DFT results

formula & space group & case & theory & remark & classical NMP hole-capture barrier (initial charge state 0) [eV] \\
\hline
HfTiO$_{4}$ & I4$_{1}$/a, tetragonal & Nb atom occupying a Hf lattice site & r²SCAN with HSE06 band edges & further charges may be stable & 2.82 \\
m-LaNbO$_{4}$ & - & Cl atom occupying an O lattice site, Wyckoff site 8f, x = 0.24, y = 0.47, z = 0.18 & r²SCAN with HSE06 band edges & further charges may be stable & 2.41 \\